First-principles data

Mg2ZrN2 (space group P-3m1, #164), neutral vacancy on the Mg sublattice (V_{Mg}) by r2SCAN+rVV10 with the RPA's correction -> RPA-corrected magnesium vacancy formation energy 1.40 eV